Calculations on an O atom (bonded to 2 In and 1 Zn; to 2 In and 2 Zn without the defect; 1.61 Å from the defect) at interstitial H (charge +1; as a hydroxyl; nearest metals Zn at 2.4 Å, Zn at 2.4 Å, In at 2.5 Å, Zn at 2.8 Å and In at 2.9 Å) in amorphous In-Ga-Zn-O (In:Ga:Zn = 5:1:6) with HSE06 on r2SCAN geometries (remark: such values missed their lab check; a learned potential made the glass) yield a quadrupole coupling C_Q of ¹⁷O of 3.59 MHz.
With LAK on r2SCAN geometries, we obtain for an O atom (bonded to 1 In, 1 Ga and 1 Zn; 2.45 Å from the defect) at interstitial H (charge -1; as H on metal; nearest metals In at 2.0 Å, In at 2.1 Å, In at 2.3 Å, Zn at 2.8 Å and Ga at 3.4 Å) in amorphous In-Ga-Zn-O (In:Ga:Zn = 5:1:3) (remark: such values missed their lab check; a learned potential made the glass; usually not the lowest form at this charge) a quadrupole coupling C_Q of ¹⁷O of 5.08 MHz.
Calculations on an O atom (bonded to 3 Ga and 1 Zn; 3.31 Å from the defect) at an O vacancy holding one H (charge -1; as H on metal; the missing O was bonded to 2 Ga and 1 Zn; nearest metals Ga at 1.2 Å, Ga at 1.8 Å, Zn at 2.5 Å, Ga at 3.3 Å and Ga at 3.3 Å) in amorphous Ga-Zn oxide (Ga:Zn = 5:1) with HSE06 on r2SCAN geometries (remark: such values missed their lab check; a learned potential made the glass; metals trap two of the electrons, and in HSE06 such forms are almost never as stable as charge +1) yield a quadrupole coupling C_Q of ¹⁷O of 2.93 MHz.
With r2SCAN with semicore states, we obtain for an O atom (bonded to 4 In at 2.10 to 2.28 Å) in amorphous In-Ga-Zn-O (In:Ga:Zn = 2:1:2) (defect-free, quenched sample 2) (remark: such values missed their lab check; a learned potential made the glass) a quadrupole coupling C_Q of ¹⁷O of -0.90 MHz.
With DFT (r2SCAN), we obtain for an O atom (bonded to 2 In and 1 Zn at 1.89 to 2.11 Å) in amorphous InGaZnO4 of low density (4.75 g/cm³) (defect-free, quenched sample 5) (remark: such values missed their lab check; a learned potential made the glass) a quadrupole coupling C_Q of ¹⁷O of 5.34 MHz and a field-gradient asymmetry η of 0.41.
Calculations on an O atom (bonded to 1 In, 1 Ga and 1 Zn; 2.30 Å from the defect) at interstitial H (charge +1; as a hydroxyl; nearest metals Zn at 2.5 Å, In at 2.6 Å, Ga at 2.6 Å, In at 3.3 Å and Ga at 3.4 Å) in amorphous In-Ga-Zn-O (In:Ga:Zn = 4:2:3) with LAK on r2SCAN geometries (remark: such values missed their lab check; a learned potential made the glass; includes a lasting rearrangement of the glass) yield a quadrupole coupling C_Q of ¹⁷O of 3.69 MHz.
With HSE06 on r2SCAN geometries, we obtain for an O atom (bonded to 2 In, 1 Ga and 1 Zn; to 1 In, 1 Ga and 1 Zn without the defect; 2.40 Å from the defect) at an O vacancy (charge 0; the missing O was bonded to 1 In and 3 Ga; nearest metals Ga at 1.4 Å, Ga at 1.5 Å, Ga at 2.4 Å, In at 2.4 Å and Ga at 3.2 Å) in amorphous In-Ga-Zn-O (In:Ga:Zn = 1:3:2) (remark: such values missed their lab check; a learned potential made the glass) a quadrupole coupling C_Q of ¹⁷O of 1.02 MHz.
Calculations on an O atom (bonded to 2 In and 1 Ga; 2.92 Å from the defect) at interstitial H (charge -1; as H on metal; nearest metals Ga at 1.6 Å, Ga at 2.4 Å, Ga at 2.7 Å, Ga at 2.8 Å and Zn at 3.4 Å) in amorphous In-Ga-Zn-O (In:Ga:Zn = 1:2:1) with DFT (r2SCAN) (remark: such values missed their lab check; a learned potential made the glass; usually not the lowest form at this charge) yield a quadrupole coupling C_Q of ¹⁷O of 6.08 MHz and a field-gradient asymmetry η of 0.47.
With HSE06 on r2SCAN geometries, we obtain for an O atom (bonded to 1 Ga and 3 Zn at 1.83 to 2.20 Å) in amorphous Ga-Zn-O with Ga:Zn = 1:1 (defect-free, quenched sample 2) (remark: such values missed their lab check; a learned potential made the glass) a quadrupole coupling C_Q of ¹⁷O of -1.52 MHz.
With DFT (r2SCAN), we obtain for an O atom (bonded to 1 In and 3 Zn; 3.21 Å from the defect) at an O vacancy (charge 0; the missing O was bonded to 4 Zn; nearest metals Zn at 1.6 Å, Zn at 1.7 Å, Zn at 1.8 Å, Zn at 1.9 Å and Zn at 2.7 Å) in amorphous In-Ga-Zn-O (In:Ga:Zn = 1:3:6) (remark: such values missed their lab check; a learned potential made the glass) a quadrupole coupling C_Q of ¹⁷O of 2.59 MHz and a field-gradient asymmetry η of 0.38.
Calculations on an O atom (bonded to 2 In and 1 Ga at 1.85 to 2.26 Å) in amorphous In-Ga-Zn-O (In:Ga:Zn = 2:1:1) (defect-free, quenched sample 4) with HSE06 on r2SCAN geometries (remark: such values missed their lab check; a learned potential made the glass) yield a quadrupole coupling C_Q of ¹⁷O of 5.53 MHz.
Calculations on an O atom (bonded to 5 In; to 4 In without the defect; 2.43 Å from the defect) at an O vacancy (charge +2; the missing O was bonded to 3 In; nearest metals In at 1.7 Å, In at 2.3 Å, In at 2.4 Å, In at 3.1 Å and In at 3.3 Å) in amorphous In-Ga-Zn oxide (In:Ga:Zn = 10:1:1) with DFT (r2SCAN) (remark: such values missed their lab check; a learned potential made the glass; includes a lasting rearrangement of the glass) yield a quadrupole coupling C_Q of ¹⁷O of -1.43 MHz and a field-gradient asymmetry η of 0.76.
With HSE06 on r2SCAN geometries, we obtain for an O atom (bonded to 3 In; 3.03 Å from the defect) at an O vacancy holding one H (charge +1; as H on metal; the missing O was bonded to 3 In; nearest metals In at 2.3 Å, In at 2.7 Å, In at 2.8 Å, In at 2.8 Å and In at 3.6 Å) in amorphous In2O3 (remark: such values missed their lab check; a learned potential made the glass) a quadrupole coupling C_Q of ¹⁷O of 5.55 MHz.
Calculations on an O atom (bonded to 2 In and 2 Zn; 3.04 Å from the defect) at interstitial H (charge -1; as H on metal; nearest metals In at 1.8 Å, Zn at 2.3 Å, Zn at 2.6 Å, Zn at 2.7 Å and In at 3.2 Å) in amorphous In-Zn-O with In:Zn = 1:1 with DFT (r2SCAN) (remark: such values missed their lab check; a learned potential made the glass; usually not the lowest form at this charge) yield a quadrupole coupling C_Q of ¹⁷O of -1.31 MHz and a field-gradient asymmetry η of 0.26.
With LAK on r2SCAN geometries, we obtain for an O atom (of a hydroxyl; neighbours In at 2.14 Å (which has 5 O), In at 2.31 Å (6 O), In at 2.38 Å (6 O); H at 0.977 Å; 0.98 Å from the defect) at an O vacancy holding two H (charge +2; as one H on metal and a hydroxyl; the missing O was bonded to 2 In, 1 Ga and 1 Zn; nearest metals Ga at 1.8 Å, In at 2.2 Å, Zn at 2.5 Å, In at 2.5 Å and In at 3.6 Å) in amorphous In-Ga-Zn-O (In:Ga:Zn = 2:3:1) (remark: such values missed their lab check; a learned potential made the glass; the sign means little, as η is near 1) a quadrupole coupling C_Q of ¹⁷O of -5.80 MHz and a field-gradient asymmetry η of 0.87.
Calculations on an O atom (bonded to 4 Zn; 3.92 Å from the defect) at an O vacancy (charge 0; the missing O was bonded to 2 Ga and 1 Zn; nearest metals Ga at 1.6 Å, Ga at 1.6 Å, Zn at 2.9 Å, Zn at 3.4 Å and Zn at 3.4 Å) in amorphous Ga-Zn-O with Ga:Zn = 1:2 with HSE06 on r2SCAN geometries (remark: such values missed their lab check; a learned potential made the glass; includes a lasting rearrangement of the glass) yield a quadrupole coupling C_Q of ¹⁷O of 4.76 MHz.
With LAK on r2SCAN geometries, we obtain for an O atom (bonded to 1 In and 3 Zn; 3.09 Å from the defect) at an O vacancy holding one H (charge +1; as H on metal; the missing O was bonded to 4 Zn; nearest metals Zn at 1.8 Å, Zn at 1.8 Å, Zn at 2.4 Å, Zn at 2.9 Å and Zn at 3.1 Å) in amorphous In-Zn-O with In:Zn = 1:5 (remark: such values missed their lab check; a learned potential made the glass) a quadrupole coupling C_Q of ¹⁷O of -2.44 MHz.
Calculations on an O atom (bonded to 1 In and 2 Zn; 3.07 Å from the defect) at an O vacancy holding two H (charge +2; as one H on metal and a hydroxyl; the missing O was bonded to 4 In; nearest metals In at 2.0 Å, In at 2.2 Å, In at 2.3 Å, In at 2.5 Å and Ga at 3.5 Å) in amorphous In-Ga-Zn-O (In:Ga:Zn = 3:1:2) with LAK on r2SCAN geometries (remark: such values missed their lab check; a learned potential made the glass; includes a lasting rearrangement of the glass) yield a quadrupole coupling C_Q of ¹⁷O of 4.15 MHz.
With LAK on r2SCAN geometries, we obtain for an O atom (bonded to 1 In and 2 Zn; 2.83 Å from the defect) at interstitial H (charge -1; as a hydroxyl; nearest metals Zn at 2.4 Å, In at 2.4 Å, In at 2.8 Å, Zn at 3.0 Å and In at 3.0 Å) in amorphous In-Zn-O with In:Zn = 1:2 (remark: such values missed their lab check; a learned potential made the glass; it may ionize in a larger cell; metals trap two of the electrons, and in HSE06 such forms are almost never as stable as charge +1) a quadrupole coupling C_Q of ¹⁷O of 4.77 MHz.
Calculations on an O atom (bonded to 2 Ga and 1 Zn; 3.87 Å from the defect) at an O vacancy (charge +2; the missing O was bonded to 1 In, 1 Ga and 2 Zn; nearest metals Zn at 1.7 Å, Zn at 2.1 Å, Ga at 2.3 Å, In at 2.7 Å and Zn at 3.1 Å) in amorphous In-Ga-Zn-O (In:Ga:Zn = 1:1:4) with HSE06 on r2SCAN geometries (remark: such values missed their lab check; a learned potential made the glass) yield a quadrupole coupling C_Q of ¹⁷O of 5.84 MHz.
Calculations on an O atom (bonded to 2 In and 2 Zn; 3.40 Å from the defect) at interstitial H (charge -1; as a hydroxyl; nearest metals Zn at 2.3 Å, Ga at 2.5 Å, In at 2.5 Å, Zn at 2.7 Å and Ga at 2.8 Å) in amorphous In-Ga-Zn oxide (In:Ga:Zn = 4:1:1) with LAK on r2SCAN geometries (remark: such values missed their lab check; a learned potential made the glass; it may ionize in a larger cell; metals trap two of the electrons, and in HSE06 such forms are almost never as stable as charge +1) yield a quadrupole coupling C_Q of ¹⁷O of 1.24 MHz.
Calculations on an O atom (bonded to 3 Ga; 2.92 Å from the defect) at an O vacancy (charge 0; the missing O was bonded to 3 Ga; nearest metals Ga at 1.1 Å, Ga at 1.7 Å, Ga at 2.6 Å, Ga at 3.1 Å and Ga at 3.5 Å) in non-crystalline Ga2O3 with LAK on r2SCAN geometries (remark: such values missed their lab check; a learned potential made the glass) yield a quadrupole coupling C_Q of ¹⁷O of 6.33 MHz.
Calculations on an O atom (bonded to 3 Ga; 2.66 Å from the defect) at interstitial H (charge -1; as a hydroxyl; nearest metals Ga at 2.4 Å, Ga at 2.4 Å, Ga at 2.4 Å, Ga at 2.5 Å and Ga at 2.8 Å) in amorphous In-Ga-Zn-O (In:Ga:Zn = 1:4:1) with LAK on r2SCAN geometries (remark: such values missed their lab check; a learned potential made the glass; it may ionize in a larger cell; metals trap two of the electrons, and in HSE06 such forms are almost never as stable as charge +1) yield a quadrupole coupling C_Q of ¹⁷O of 5.59 MHz.
Calculations on an O atom (bonded to 2 In and 2 Zn; 2.79 Å from the defect) at interstitial H (charge -1; as a hydroxyl; nearest metals Zn at 2.4 Å, Zn at 2.5 Å, In at 2.7 Å, Zn at 2.8 Å and Zn at 3.3 Å) in amorphous In-Ga-Zn-O (In:Ga:Zn = 1:1:2) with LAK on r2SCAN geometries (remark: such values missed their lab check; a learned potential made the glass; metals trap two of the electrons, and in HSE06 such forms are almost never as stable as charge +1; includes a lasting rearrangement of the glass) yield a quadrupole coupling C_Q of ¹⁷O of 1.55 MHz.